C (Fd-3m, cubic), Al-B pair (Al_C–B_C), charge -1, spin 1/2, about C3v symmetry, nucleus: C with 3 C at 1.50 to 1.51 Å and 1 Al at 1.78 Å, 2.98 Å from the atom with the most spin, mean of 3 alike by PBEsol on HSE06 geometries → ¹³C Fermi contact term a 7.82 MHz, axial component b of the carbon-13 hyperfine tensor (A∥ = a + 2b) 3.23 MHz, Voronoi spin population of the atom 0.023 electrons
4H-SiC, Ga-Mg pair (Ga_Si–Mg_Si), 4H polytype, charge -1, spin 1, on the hexagonal site of Si and the quasi-cubic site of Si, about C1 symmetry, nucleus: C with 2 Si at 1.81 to 1.82 Å, 1 Ga at 1.98 Å and 1 Mg at 2.11 Å, with the most spin by HSE06 hybrid DFT (remark: the ground state is unsure) → ¹³C Fermi contact term a 23.1 MHz, axial component b of the carbon-13 hyperfine tensor (A∥ = a + 2b) 26.3 MHz, Voronoi spin population of the atom 0.567 electrons, site-projected net spin of s character (PAW sphere) 0.017 electrons, spin-up minus spin-down p occupation in the atom's PAW sphere 0.305 electrons